First-principles data

monoclinic HfO₂, Ti_{Hf}–Al_{Hf} pair, charge 0, spin 1/2, about C1 symmetry, nucleus: O with 1 Ti at 1.89 Å and 2 Hf at 2.12 to 2.21 Å, 2.65 Å from the atom with the most spin by r²SCAN on HSE06 geometries (remark: a lower, rearranged state exists) => Voronoi spin population of the atom 0.055 electrons
4H-SiC (space group P6₃mc), Oᵢ–Ti_{Si} pair, 4H polytype, charge +1, spin 1/2, on the quasi-cubic site of Si, about Cs symmetry, nucleus: C with 3 Si at 1.86 to 1.89 Å and 1 Ti at 2.01 Å, 3.03 Å from the atom with the most spin by r²SCAN on HSE06 geometries => Voronoi spin population of the atom 0.031 electrons
monoclinic ZrO₂, Ti_{Zr}–Sc_{Zr} pair, charge 0, spin 1/2, about C1 symmetry, nucleus: Ti with 7 O at 1.81 to 2.44 Å, part of the defect, 4.21 Å from the atom with the most spin by DD-PBE0 on HSE06 geometries (remark: a lower, rearranged state exists) => Voronoi spin population of the atom -0.001 electrons
cubic Y2O3 (space group Ia-3), N on O's site next to N on O's site, charge -1, spin 1/2, about C2 symmetry, nucleus: Y with 1 N at 2.29 Å and 5 O at 2.29 to 2.34 Å, 2.29 Å from the atom with the most spin, mean of 2 alike by HSE06 hybrid DFT (remark: this charge is never the stable one) => Voronoi spin population of the atom -0.003 electrons, local s-channel spin population (PAW-sphere projection) -0.001 electrons, p-projected spin magnetization within the atom's PAW sphere -0.002 electrons, d-projected spin magnetization within the atom's PAW sphere -0.003 electrons, f-projected spin magnetization within the atom's PAW sphere 0.001 electrons
hexagonal La₂O₃, Fe_{La}, charge 0, spin 5/2, about C3v symmetry, nucleus: La with 7 O at 2.37 to 2.77 Å, 3.93 Å from the atom with the most spin, mean of 6 alike by DD-PBE0 on HSE06 geometries => Voronoi spin population of the atom 0.005 electrons
cassiterite (SnO₂), N_{O}–N_{O} pair, charge +2, spin 1, about C1 symmetry, nucleus: N with 1 N at 1.28 Å and 2 Sn at 2.12 to 2.34 Å, part of the defect and with the most spin by r²SCAN on HSE06 geometries => Voronoi spin population of the atom 0.866 electrons
Si, Naᵢ–Pt_{Si} pair, charge 0, spin 1/2, about C1 symmetry, nucleus: Pt with 4 Si at 2.32 to 2.38 Å and 1 Na at 2.67 Å, part of the defect and with the most spin by HSE06 hybrid DFT (remark: the ground state is unsure) => Voronoi spin population of the atom 0.211 electrons, local s-channel spin population (PAW-sphere projection) -0.001 electrons, p-projected spin magnetization within the atom's PAW sphere 0.027 electrons, d-projected spin magnetization within the atom's PAW sphere 0.058 electrons
alpha-Al2O3 (space group R-3c), Hf on Al's site next to Zn on Al's site, charge +1, spin 1/2, about C1 symmetry, nucleus: Hf with 6 O at 1.99 to 2.09 Å, part of the defect, 3.98 Å from the atom with the most spin by HSE06 hybrid DFT (remark: HSE06, which gave the structure, may spread the hole too far) => Voronoi spin population of the atom -0.002 electrons, d-projected spin magnetization within the atom's PAW sphere -0.002 electrons
ordered Hf₀.₅Zr₀.₅O₂ (space group Pc), v_{Zr}–W_{Hf} pair, polar orthorhombic phase, Hf and Zr in alternate (001) planes, charge -3, spin 1/2, about C1 symmetry, nucleus: Hf with 7 O at 1.98 to 2.36 Å, 3.74 Å from the atom with the most spin by DD-PBE0 on HSE06 geometries => Voronoi spin population of the atom 0.003 electrons
α-quartz GeO₂, P_{Ge}–Hf_{Ge} pair, charge 0, spin 1/2, about C1 symmetry, nucleus: Hf with 5 O at 1.92 to 2.23 Å, part of the defect, 4.63 Å from the atom with the most spin by DD-PBE0 on HSE06 geometries (remark: this charge is never the stable one) => Voronoi spin population of the atom 0.004 electrons
c-BN, Ti_{B}, charge -1, spin 1, about Td symmetry, nucleus: N with 4 B at 1.56 to 1.59 Å, 3.0 Å from the atom with the most spin, mean of 12 alike by r²SCAN on HSE06 geometries => Voronoi spin population of the atom 0.004 electrons
zinc-blende SiGe (space group F-43m), Ag on Si's site, an ordered alloy, charge -2, spin 1/2, about C1 symmetry, nucleus: Ge with 3 Si at 2.37 to 2.39 Å and 1 Ag at 2.49 Å, with the most spin by HSE06 hybrid DFT => Voronoi spin population of the atom 0.266 electrons, local s-channel spin population (PAW-sphere projection) 0.027 electrons, p-projected spin magnetization within the atom's PAW sphere 0.137 electrons